Calculated properties

According to DFT-HSE06, an O substitutional on N complexed with a Si substitutional on B in h-boron nitride (P6$_3$/mmc, hexagonal) (at the measured lattice, charge -1, spin 1/2, about C1 symmetry, nucleus: B with 3 N at 1.43 to 1.46 Å, 2.69 Å from the atom with the most spin) (remark: this charge is never the stable one; in a test radical the isotropic part was over 25% off the all-electron value) has a principal ¹¹B hyperfine value (smallest in size) of 10.7 MHz, a principal ¹¹B hyperfine value (middle in size) of 11.5 MHz, a principal ¹¹B hyperfine value (largest in size) of 14.0 MHz and a core-polarization part of the isotropic ¹¹B hyperfine coupling of -0.41 MHz.